## CNbTa (P3m1), P3m1 ordering, 50% unlike pairs
MACE-MPA-0 (machine-learned potential) results
volume per atom: 14 Å^3/atom

## CoGe4NiPd2 (Pm)
MACE-MPA-0 (machine-learned potential) results
volume per atom: 15 Å^3/atom

## AuCuSn2 (P-3m1), -3% uniaxial strain along [1-100]
PET-MAD-S 1.6 (machine-learned potential) results
E(ε) − E(0): 3.555 meV atom⁻¹
uniaxial stress (+ tensile, − compressive): -1.800 GPa

## ClF2Na3 (C2/c)
PBEsol results
ΔEf: -2.3 eV per atom

## C4Mo2TaW (P-6m2)
PBEsol results
volume per atom: 12 Å^3/atom

## InAl3As4 (R3m), +0.8% biaxial strain in the (0001) plane
SevenNet-l3i5 (machine-learned potential) results
E(ε) − E(0): 1.186 meV atom⁻¹
mean biaxial stress (tension positive): 0.940 GPa

## ordered Ga0.5Al0.5N (R3m), (11-20) plane strained biaxially by +2%
PET-MAD-S 1.6 (machine-learned potential) results
remark: without LO-TO splitting
highest optical phonon frequency at Γ: 689 1/cm

## CaCd2P2 (P-3m1), at 1.5 GPa
PBEsol results
lowest zone-center optical phonon frequency (negative if imaginary): 79.90 1/cm